DFT results

amorphous InGaZnO4 (cooled at 270 K/ps), O atom (bonded to 3 In and 1 Zn; 3.39 Å from the defect) at an O vacancy (charge 0; the missing O was bonded to 2 In and 1 Ga; nearest metals In at 1.7 Å, In at 1.8 Å, Ga at 2.4 Å, Ga at 3.5 Å and In at 3.7 Å) by LAK on r2SCAN geometries (remark: such values missed their lab check; a learned potential made the glass; includes a lasting rearrangement of the glass) -> ¹⁷O NMR quadrupolar coupling parameter C_Q 1.07 MHz